Simulation summary

In2GaSb3 (space group Imm2), (100) surface, 6.8 Å film | AM05 | IP 4.48 eV